Calculated properties

When ScCu2Se3 (C2/m) is calculated with r²SCAN, the ω_p is 2.23 eV, the rms electron group velocity at E_F is 2.87 ×10⁵ m/s, the product of resistivity and mean free path is 29.4 ×10⁻¹⁶ Ω m², the ω_p,min is 1.55 eV, the maximum plasma energy ħω_p is 3.08 eV and the product of resistivity and electron mean free path along the most favourable axis is 15.6 ×10⁻¹⁶ Ω m².
When C15 Rh2Yb is calculated with r²SCAN, the Yb 5d projected DOS at the Fermi level (states/eV per Yb atom) is 0.20, the Yb 4f projected DOS at the Fermi level (states/eV per Yb atom) is 3.81 and the Rh 4d projected DOS at the Fermi level (states/eV per Rh atom) is 0.93.
We ran r²SCAN on LaPt2In (R-3m) and found that its heat of formation is -1.00 eV/atom.
When AuSmGe (P63mc) is calculated with r²SCAN, the Bader partial charge averaged over Sm sites is 1.66 e, the Bader partial charge averaged over Au sites is -1.14 e and the Bader partial charge averaged over Ge sites is -0.52 e.
When La4SnBiTe2 (P2/m) is calculated with r2SCAN+rVV10, the second-order elastic constant C44 is 47.2 GPa, the second-order elastic constant C55 is 46.2 GPa, the second-order elastic constant C66 is 32.3 GPa, the second-order elastic constant C15 is -20.7 GPa, the second-order elastic constant C25 is 19.7 GPa and the second-order elastic constant C35 is -0.4 GPa.
When In2S3 (β, I41/amd) is measured, the band gap is 2.0 eV. When In2S3 (C2/m) is calculated with r²SCAN, the r²SCAN bandgap excluding SOC is 1.05 eV.
When TiCs2S3 (Cmcm) is calculated with r2SCAN+rVV10 shifted to the HSE06 gap, the n (E ∥ a, λ = 589 nm) is 2.25, the refractive index at 589 nm for light polarized along b is 2.34 and the n (E ∥ c, λ = 589 nm) is 3.03.
We ran r2SCAN+rVV10 on Sr3TeS2 (P-3m1) and found that its bulk-to-shear modulus ratio is 1.53, its longitudinal sound velocity v_L is 4.61 km/s, its sound velocity v_T (shear mode) is 2.72 km/s, its Debye velocity is 3.02 km/s, its Debye temp. is 288 K and its κ_L,min is 0.58 W m-1 K-1.